DFT results

[r2SCAN] S4 Sn3 Sr1 (Cm, no. 8): magnetization M = 0.00 μ_B/atom
[r2SCAN] Gd3 Ge1 Pt2 Y2 (I-42m, no. 121): theoretical band gap Eg = 0.00 eV
[r2SCAN] Ni2 Sn1 Y5 (I4/mcm, no. 140): formation energy per atom = -0.46 eV/atom
[r2SCAN] Ca5 Se8 Y2 (Immm, no. 71): formation energy per atom = -2.27 eV/atom